First-principles data

amorphous 5:1:6 indium-gallium-zinc oxide, O atom (bonded to 1 In and 3 Zn; 2.73 Å from the defect) at two interstitial H from a split H2 (charge 0; as one H on metal and a hydroxyl; the metals nearest to either H are Zn at 1.7 Å, Zn at 1.8 Å, In at 2.7 Å, Zn at 2.7 Å and Zn at 2.7 Å) by HSE06 on r2SCAN geometries (remark: such values missed their lab check; a learned potential made the glass) => C_Q(¹⁷O) -2.68 MHz
amorphous In-Ga mixed oxide with a molar In-to-Ga ratio of 2:1, O atom (bonded to 4 In; 2.47 Å from the defect) at interstitial H (charge -1; as H on metal; nearest metals Ga at 1.7 Å, In at 1.9 Å, Ga at 3.0 Å, In at 3.2 Å and In at 3.4 Å) by r2SCAN meta-GGA (remark: such values missed their lab check; a learned potential made the glass; the structure isn't a minimum in HSE06; usually not the lowest form at this charge) => C_Q(¹⁷O) -2.43 MHz, EFG asymmetry parameter η 0.54
amorphous Ga-Zn mixed oxide with a molar Ga-to-Zn ratio of 1:2, O atom (bonded to 1 Ga and 2 Zn; 2.67 Å from the defect) at interstitial H (charge -1; as H on metal; nearest metals Zn at 1.6 Å, Zn at 1.7 Å, Ga at 2.5 Å, Zn at 2.9 Å and Zn at 2.9 Å) by LAK on r2SCAN geometries (remark: such values missed their lab check; a learned potential made the glass; usually not the lowest form at this charge; includes a lasting rearrangement of the glass) => C_Q(¹⁷O) 4.89 MHz
amorphous In-Ga-Zn oxide (In:Ga:Zn = 1:3:6), O atom (bonded to 3 In and 1 Zn; 3.42 Å from the defect) at interstitial H (charge -1; as H on metal; nearest metals Zn at 1.6 Å, Zn at 1.8 Å, Ga at 2.5 Å, Zn at 3.1 Å and In at 3.2 Å) by LAK on r2SCAN geometries (remark: such values missed their lab check; a learned potential made the glass; usually not the lowest form at this charge) => C_Q(¹⁷O) 3.60 MHz
a-InGaZnO4 (cooling rate 270 K/ps), O atom (bonded to 3 In and 1 Ga; 3.32 Å from the defect) at an O vacancy (charge +2; the missing O was bonded to 1 In, 1 Ga and 1 Zn; nearest metals Zn at 1.9 Å, In at 2.2 Å, Zn at 2.5 Å, Ga at 3.1 Å and Zn at 3.4 Å) by LAK on r2SCAN geometries (remark: such values missed their lab check; a learned potential made the glass; includes a lasting rearrangement of the glass) => C_Q(¹⁷O) 2.00 MHz
amorphous Ga-Zn mixed oxide with a molar Ga-to-Zn ratio of 1:5, O atom (bonded to 4 Zn; 2.52 Å from the defect) at an O vacancy (charge +2; the missing O was bonded to 1 Ga and 2 Zn; nearest metals Zn at 1.8 Å, Zn at 1.8 Å, Ga at 2.9 Å, Zn at 3.1 Å and Zn at 3.5 Å) by r2SCAN meta-GGA (remark: such values missed their lab check; a learned potential made the glass) => C_Q(¹⁷O) 4.10 MHz, EFG asymmetry parameter η 0.52
amorphous 5:1:3 indium-gallium-zinc oxide, O atom (bonded to 2 In and 2 Zn; 2.99 Å from the defect) at an O vacancy (charge +2; the missing O was bonded to 3 In and 1 Zn; nearest metals Zn at 2.2 Å, In at 2.4 Å, In at 2.5 Å, In at 2.6 Å and In at 3.0 Å) by HSE06 on r2SCAN geometries (remark: such values missed their lab check; a learned potential made the glass) => C_Q(¹⁷O) -1.81 MHz
amorphous In-Ga-Zn oxide (In:Ga:Zn = 4:1:1), O atom (neighbours In at 2.10 Å (which has 5 O), In at 2.15 Å (5 O), In at 2.18 Å (4 O); 2.34 Å from the defect) at an O vacancy with one H 3.6 Å away (charge -1; as H on metal; the missing O was bonded to 2 In, 1 Ga and 1 Zn; the metals nearest to the vacant site are Zn at 1.8 Å, In at 1.8 Å, Zn at 2.5 Å, In at 2.7 Å and In at 3.5 Å) by LAK on r2SCAN geometries (remark: such values missed their lab check; a learned potential made the glass; it may ionize in a larger cell; metals trap two of the electrons, and in HSE06 such forms are almost never as stable as charge +1) => C_Q(¹⁷O) 5.45 MHz, EFG asymmetry parameter η 0.20
amorphous 1:2:1 indium-gallium-zinc oxide, O atom (bonded to 3 In and 1 Zn; 2.92 Å from the defect) at an O vacancy with one H 3.9 Å away (charge -1; as H on metal; the missing O was bonded to 1 In, 2 Ga and 1 Zn; the metals nearest to the vacant site are Ga at 1.8 Å, In at 2.0 Å, In at 2.2 Å, Zn at 2.5 Å and In at 3.2 Å) by HSE06 on r2SCAN geometries (remark: such values missed their lab check; a learned potential made the glass; the structure isn't a minimum in HSE06; metals trap two of the electrons, and in HSE06 such forms are almost never as stable as charge +1) => C_Q(¹⁷O) -3.73 MHz
amorphous 4:2:3 indium-gallium-zinc oxide, O atom (bonded to 4 In; 2.38 Å from the defect) at an O vacancy holding one H (charge -1; as H on metal; the missing O was bonded to 3 In and 1 Zn; nearest metals In at 2.0 Å, In at 2.0 Å, Zn at 2.3 Å, In at 2.7 Å and Zn at 3.2 Å) by HSE06 on r2SCAN geometries (remark: such values missed their lab check; a learned potential made the glass; it may ionize in a larger cell; metals trap two of the electrons, and in HSE06 such forms are almost never as stable as charge +1) => C_Q(¹⁷O) -4.62 MHz
amorphous In-Ga oxide (In:Ga = 1:2), O atom (bonded to 1 In and 2 Ga at 1.90 to 2.10 Å), defect-free, quenched sample 4 by HSE06 on r2SCAN geometries (remark: such values missed their lab check; a learned potential made the glass) => C_Q(¹⁷O) 5.51 MHz
amorphous Ga-Zn mixed oxide with a molar Ga-to-Zn ratio of 5:1, O atom (bonded to 2 Ga and 1 Zn at 1.82 to 1.89 Å), non-defective cell, melt-quench realization 5 by HSE06 on r2SCAN geometries (remark: such values missed their lab check; a learned potential made the glass) => C_Q(¹⁷O) 5.44 MHz
amorphous In-Ga mixed oxide with a molar In-to-Ga ratio of 1:5, O atom (bonded to 1 In and 2 Ga; 2.78 Å from the defect) at an O vacancy holding one H (charge +1; as H on metal; the missing O was bonded to 1 In and 2 Ga; nearest metals Ga at 1.8 Å, In at 2.3 Å, Ga at 3.0 Å, Ga at 3.6 Å and Ga at 3.7 Å) by r2SCAN meta-GGA (remark: such values missed their lab check; a learned potential made the glass; includes a lasting rearrangement of the glass) => C_Q(¹⁷O) 5.52 MHz, EFG asymmetry parameter η 0.70
amorphous 1:3:2 indium-gallium-zinc oxide, O atom (bonded to 1 Ga and 3 Zn; 2.96 Å from the defect) at interstitial H (charge +1; as a hydroxyl; nearest metals Ga at 2.3 Å, Ga at 2.4 Å, Zn at 2.5 Å, Zn at 2.9 Å and Ga at 3.1 Å) by HSE06 on r2SCAN geometries (remark: such values missed their lab check; a learned potential made the glass; includes a lasting rearrangement of the glass) => C_Q(¹⁷O) 1.88 MHz
amorphous Ga-Zn mixed oxide with a molar Ga-to-Zn ratio of 1:1, O atom (bonded to 1 Ga and 2 Zn; 3.22 Å from the defect) at an O vacancy holding one H (charge -1; as H on metal; the missing O was bonded to 1 Ga and 3 Zn; nearest metals Zn at 1.7 Å, Zn at 1.9 Å, Ga at 2.2 Å, Zn at 2.6 Å and Ga at 3.2 Å) by r2SCAN meta-GGA (remark: such values missed their lab check; a learned potential made the glass; metals trap two of the electrons) => C_Q(¹⁷O) 5.23 MHz, EFG asymmetry parameter η 0.66
amorphous In-Ga mixed oxide with a molar In-to-Ga ratio of 3:1, O atom (bonded to 4 In at 2.09 to 2.36 Å), non-defective cell, melt-quench realization 8 by r2SCAN meta-GGA (remark: such values missed their lab check; a learned potential made the glass) => C_Q(¹⁷O) -2.32 MHz, EFG asymmetry parameter η 0.46
amorphous 2:3:1 indium-gallium-zinc oxide, O atom (bonded to 2 In and 1 Zn; 2.86 Å from the defect) at an O vacancy holding one H (charge -1; as H on metal; the missing O was bonded to 3 In; nearest metals In at 1.8 Å, In at 2.3 Å, In at 2.5 Å, Zn at 2.9 Å and Ga at 3.0 Å) by r2SCAN meta-GGA (remark: such values missed their lab check; a learned potential made the glass; metals trap two of the electrons, and in HSE06 such forms are almost never as stable as charge +1) => C_Q(¹⁷O) 6.21 MHz, EFG asymmetry parameter η 0.11
amorphous 1:4:1 indium-gallium-zinc oxide, O atom (bonded to 1 In and 2 Ga at 1.81 to 2.10 Å), non-defective cell, melt-quench realization 3 by HSE06 on r2SCAN geometries (remark: such values missed their lab check; a learned potential made the glass; the sign means little, as η is near 1) => C_Q(¹⁷O) 3.58 MHz
amorphous 2:1:3 indium-gallium-zinc oxide, O atom (bonded to 2 In and 1 Zn; 1.62 Å from the defect) at interstitial H (charge -1; as a hydroxyl; nearest metals Zn at 2.2 Å, In at 2.4 Å, In at 2.6 Å, Zn at 2.7 Å and Zn at 2.8 Å) by LAK on r2SCAN geometries (remark: such values missed their lab check; a learned potential made the glass; it may ionize in a larger cell; metals trap two of the electrons, and in HSE06 such forms are almost never as stable as charge +1) => C_Q(¹⁷O) 3.47 MHz
amorphous 3:1:1 indium-gallium-zinc oxide, O atom (bonded to 3 In and 1 Zn; 3.11 Å from the defect) at interstitial H (charge +1; as a hydroxyl; nearest metals In at 2.6 Å, Ga at 2.7 Å, In at 2.7 Å, In at 2.9 Å and In at 3.0 Å) by LAK on r2SCAN geometries (remark: such values missed their lab check; a learned potential made the glass) => C_Q(¹⁷O) 2.09 MHz
amorphous In-Zn mixed oxide with a molar In-to-Zn ratio of 1:1, O atom (bonded to 2 In and 2 Zn; 3.17 Å from the defect) at interstitial H (charge +1; as a hydroxyl; nearest metals In at 2.6 Å, In at 2.6 Å, In at 2.8 Å, Zn at 2.9 Å and Zn at 3.1 Å) by LAK on r2SCAN geometries (remark: such values missed their lab check; a learned potential made the glass) => C_Q(¹⁷O) -2.53 MHz
Ga2O3 (amorphous), O atom (bonded to 2 Ga; 3.32 Å from the defect) at an O vacancy holding one H (charge +1; as H on metal; the missing O was bonded to 3 Ga; nearest metals Ga at 1.7 Å, Ga at 1.9 Å, Ga at 2.3 Å, Ga at 3.0 Å and Ga at 3.7 Å) by r2SCAN meta-GGA (remark: such values missed their lab check; a learned potential made the glass) => C_Q(¹⁷O) 4.37 MHz, EFG asymmetry parameter η 0.89
amorphous In-Zn mixed oxide with a molar In-to-Zn ratio of 1:5, O atom (bonded to 1 In and 3 Zn; 3.91 Å from the defect) at interstitial H (charge -1; as H on metal; nearest metals Zn at 1.7 Å, Zn at 1.7 Å, Zn at 2.1 Å, Zn at 2.6 Å and In at 3.1 Å) by HSE06 on r2SCAN geometries (remark: such values missed their lab check; a learned potential made the glass; usually not the lowest form at this charge; the sign means little, as η is near 1) => C_Q(¹⁷O) -2.24 MHz
In2O3 (amorphous), O atom (bonded to 4 In; 3.65 Å from the defect) at an O vacancy (charge 0; the missing O was bonded to 3 In; nearest metals In at 1.9 Å, In at 2.0 Å, In at 2.3 Å, In at 2.5 Å and In at 3.4 Å) by LAK on r2SCAN geometries (remark: such values missed their lab check; a learned potential made the glass; it may ionize in a larger cell; includes a lasting rearrangement of the glass; the sign means little, as η is near 1) => C_Q(¹⁷O) 1.81 MHz
amorphous In-Zn mixed oxide with a molar In-to-Zn ratio of 2:1, O atom (bonded to 4 In; 3.09 Å from the defect) at an O vacancy holding two H (charge +2; as one H on metal and a hydroxyl; the missing O was bonded to 4 In; nearest metals In at 2.1 Å, In at 2.3 Å, In at 2.3 Å, In at 2.7 Å and Zn at 3.7 Å) by r2SCAN meta-GGA (remark: such values missed their lab check; a learned potential made the glass) => C_Q(¹⁷O) 2.24 MHz, EFG asymmetry parameter η 0.47
amorphous In-Zn mixed oxide with a molar In-to-Zn ratio of 5:1, O atom (bonded to 2 In and 2 Zn; 3.28 Å from the defect) at an O vacancy holding one H (charge +1; as H on metal; the missing O was bonded to 3 In; nearest metals In at 1.9 Å, In at 2.0 Å, In at 2.1 Å, Zn at 3.5 Å and In at 3.5 Å) by r2SCAN meta-GGA (remark: such values missed their lab check; a learned potential made the glass) => C_Q(¹⁷O) 2.12 MHz, EFG asymmetry parameter η 0.76
amorphous 3:2:1 indium-gallium-zinc oxide, O atom (bonded to 2 Ga and 1 Zn at 1.81 to 2.02 Å), non-defective cell, melt-quench realization 4 by HSE06 on r2SCAN geometries (remark: such values missed their lab check; a learned potential made the glass) => C_Q(¹⁷O) 5.55 MHz
amorphous In-Zn mixed oxide with a molar In-to-Zn ratio of 1:2, O atom (bonded to 1 In and 3 Zn; 2.50 Å from the defect) at interstitial H (charge -1; as a hydroxyl; nearest metals Zn at 2.5 Å, In at 2.8 Å, Zn at 2.9 Å, Zn at 3.1 Å and In at 3.1 Å) by LAK on r2SCAN geometries (remark: such values missed their lab check; a learned potential made the glass; it may ionize in a larger cell; metals trap two of the electrons, and in HSE06 such forms are almost never as stable as charge +1) => C_Q(¹⁷O) 4.23 MHz
amorphous Ga-Zn mixed oxide with a molar Ga-to-Zn ratio of 2:1, O atom (bonded to 1 Ga and 2 Zn; 2.57 Å from the defect) at an O vacancy holding two H (charge 0; as two H on metals; the missing O was bonded to 2 Ga and 1 Zn; nearest metals Ga at 1.7 Å, Zn at 1.8 Å, Ga at 2.1 Å, Ga at 3.0 Å and Ga at 3.3 Å) by r2SCAN meta-GGA (remark: such values missed their lab check; a learned potential made the glass) => C_Q(¹⁷O) -4.50 MHz, EFG asymmetry parameter η 0.86
amorphous In-Zn mixed oxide with a molar In-to-Zn ratio of 1:3, O atom (bonded to 2 In and 1 Zn; 3.48 Å from the defect) at an O vacancy holding one H (charge +1; as H on metal; the missing O was bonded to 3 In and 1 Zn; nearest metals In at 2.0 Å, In at 2.3 Å, Zn at 2.6 Å, In at 2.7 Å and In at 3.6 Å) by r2SCAN meta-GGA (remark: such values missed their lab check; a learned potential made the glass) => C_Q(¹⁷O) 4.63 MHz, EFG asymmetry parameter η 0.21
amorphous 10:1:1 indium-gallium-zinc oxide, O atom (bonded to 4 In at 2.10 to 2.21 Å), non-defective cell, melt-quench realization 5 by HSE06 on r2SCAN geometries (remark: such values missed their lab check; a learned potential made the glass; the sign means little, as η is near 1) => C_Q(¹⁷O) -2.37 MHz
amorphous 3:1:2 indium-gallium-zinc oxide, O atom (bonded to 1 In, 1 Ga and 1 Zn; 3.32 Å from the defect) at an O vacancy (charge 0; the missing O was bonded to 1 In and 2 Zn; nearest metals Zn at 1.7 Å, Zn at 1.8 Å, In at 1.8 Å, In at 3.2 Å and Ga at 3.5 Å) by HSE06 on r2SCAN geometries (remark: such values missed their lab check; a learned potential made the glass) => C_Q(¹⁷O) 2.93 MHz